compound & space group & case & theory & remark & result \\
\hline
alpha-Ga4GeO8 & C2/m & Cd substituting for Ga (6-fold site), 1 in 8 & r²SCAN+rVV10 & - & total spin magnetic moment of the cell 1 μB; maximum local spin moment 0.234 μB \\
Cs$_2$GeF$_2$Cl$_4$ & I4/mmm & Al-on-Ge substitution, 1 out of 4 & HSE06 & doubtful & total spin magnetic moment of the cell 0.998 μB \\
InCr$_4$CoSe$_8$ & F-43m & neutral antisite Co on the Se sublattice (next to 1 Co and 3 Cr), supercell size: 28 atoms & HSE06 & doubtful & total spin magnetic moment of the cell 18.89 μB; maximum local spin moment 3.447 μB \\
FeCl3 & P1 & Mn substituting for Fe (site 1 of 2), 1 in 8 & r²SCAN+D3(BJ) & - & total spin magnetic moment of the cell 1 μB; maximum local spin moment 3.851 μB \\
Y$_2$O$_2$BrI & P4mm & Te-on-Br substitution, 1 out of 4 & rVV10 & - & total spin magnetic moment of the cell 1 μB \\
Co$_2$AsO$_4$Cl & P2$_1$/m & Ge-on-As substitution, 1 out of 4 & r²SCAN+rVV10 & - & total spin magnetic moment of the cell 25 μB; maximum local spin moment 2.715 μB \\
PdSe$_6$I$_2$ & - & As-on-Se substitution (site 2 of 3) in a sheet, 1 out of 24 & r²SCAN+D3(BJ) & - & total spin magnetic moment of the cell 1 μB; maximum local spin moment 0.407 μB \\
scheelite-type BaMoO$_4$ & - & Na-on-Ba substitution, 1 out of 4 & mTASK & - & total spin magnetic moment of the cell 1.007 μB; maximum local spin moment 0.143 μB \\
RbAgH2Br4 & I222 & O substituting for Br, 1 in 16 & r2SCAN & - & total spin magnetic moment of the cell 1 μB; maximum local spin moment 0.316 μB \\
RbHg$_2$F$_5$ & Immm & Cu-on-Hg substitution, 1 out of 10 & r2SCAN & - & total spin magnetic moment of the cell 1 μB; maximum local spin moment 0.769 μB \\
Lu$_2$MnSe$_4$ & Fd-3m & S-on-Se substitution, x_S = 6.25% & r2SCAN & - & total spin magnetic moment of the cell 20 μB; maximum local spin moment 4.480 μB \\
Sc$_2$Zn$_3$O$_6$ & R3m & neutral Zn-site vacancy (site 3 of 3), supercell size: 44 atoms & r²SCAN+rVV10 & - & total spin magnetic moment of the cell 2 μB; maximum local spin moment 0.410 μB \\
Ca2MnSbO6 & C2/m & As substituting for Sb, 1 in 4 & PBEsol+U & not the ground state & total spin magnetic moment of the cell 16 μB; maximum local spin moment 3.828 μB \\
vacancy-ordered double perovskite Cs$_2$PtI$_6$ & - & neutral I-site vacancy, supercell size: 36 atoms & PBEsol & doubtful: the moment doesn't fit the electron count, so bands are partly filled on this k-mesh & total spin magnetic moment of the cell 0.729 μB; maximum local spin moment 0.262 μB \\
PbHfO$_3$ & R3c & Ag-on-Pb substitution, 1 out of 6 & TASK & - & total spin magnetic moment of the cell 1.013 μB; maximum local spin moment 0.201 μB \\
ordered CaSe$_{0.5}$Te$_{0.5}$ & P4/mmm & As-on-Se substitution, x_As = 25% & r²SCAN+D3(BJ)-ATM & - & total spin magnetic moment of the cell 0.942 μB \\
Ba5Ta4O15 & P-3m1 & Re substituting for Ta (3-fold site), 1 in 4 & HSE06 & - & total spin magnetic moment of the cell 2 μB; maximum local spin moment 1.483 μB \\
RbFeS$_2$ & C2/m & Br-on-S substitution (2-fold site), 1 out of 20 & MS-B86bl & - & total spin magnetic moment of the cell 1 μB; maximum local spin moment 3.033 μB \\
CrS$_2$ & R3m & Cl-on-S substitution (site 1 of 2), 1 out of 32 & rVV10 & - & total spin magnetic moment of the cell 1 μB; maximum local spin moment 0.656 μB \\
thortveitite-type Mn2P2O7 & C2/m & Fe substituting for Mn, 1 in 8 & r²SCAN+rVV10 & not the ground state & total spin magnetic moment of the cell 39 μB; maximum local spin moment 4.402 μB \\
SnSSe & R3m & neutral S vacancy (site 1 of 2), 24-atom cell & vdW-DF-C09 & - & total spin magnetic moment of the cell 0.000 μB; maximum local spin moment 0.000 μB \\
CoAuSn$_2$ & P-3m1 & Fe-on-Co substitution, 1 out of 9 & r²SCAN+rVV10 & doubtful & total spin magnetic moment of the cell 1.766 μB \\
antifluorite Li$_2$O & - & Ir-on-Li substitution, 1 out of 32 & PBEsol & - & total spin magnetic moment of the cell 2 μB; maximum local spin moment 1.089 μB \\
wolframite-type InVO4 & P2/c & Fe substituting for In, 1 in 4 & r²SCAN+rVV10 & - & total spin magnetic moment of the cell 5 μB; maximum local spin moment 3.923 μB \\
Cu2HgSnTe4 & I-42m & V substituting for Hg, 1 in 4 & r2SCAN & doubtful: the moment doesn't fit the electron count, so bands are partly filled on this k-mesh & total spin magnetic moment of the cell 2.65 μB; maximum local spin moment 2.472 μB \\
RbNaZnS$_2$ & C2/c & Cu-on-Zn substitution, 1 out of 6 & r²SCAN+D4 & - & total spin magnetic moment of the cell 1 μB; maximum local spin moment 0.428 μB \\
K2SrZn2S4 & C2/m & neutral K vacancy, 27-atom cell & MS1 & doubtful & total spin magnetic moment of the cell 0.332 μB; maximum local spin moment 0.034 μB \\
cubic AgCl$_6$Fr$_2$In & Fm$\bar{3}$m & neutral missing Cl atom (v$_\text{Cl}$), periodic cell with 40 atoms & PBEsol & doubtful & total spin magnetic moment of the cell 0.500 μB; maximum local spin moment 0.122 μB \\
FrNa$_2$SbS$_4$ & I-42m & Sn-on-Sb substitution, 1 out of 4 & PBEsol & - & total spin magnetic moment of the cell 1 μB; maximum local spin moment 0.153 μB \\
MgCdSSe & P3m1 & As substituting for S (next to 3 Cd and 1 Mg), 1 in 8 & PBEsol & doubtful: the moment doesn't fit the electron count, so bands are partly filled on this k-mesh & total spin magnetic moment of the cell 0.776 μB; maximum local spin moment 0.262 μB \\
LiMgFeO$_3$ & C2 & neutral Fe-site vacancy, supercell size: 36 atoms & r2SCAN & - & total spin magnetic moment of the cell 2 μB; maximum local spin moment 3.947 μB \\
In$_2$GaAlP$_4$ & Pc & neutral antisite In on the P sublattice (next to 1 Al, 2 Ga and 1 In), supercell size: 32 atoms & PBEsol+D3(BJ) & doubtful: the moment doesn't fit the electron count, so bands are partly filled on this k-mesh & total spin magnetic moment of the cell 0.671 μB; maximum local spin moment 0.183 μB \\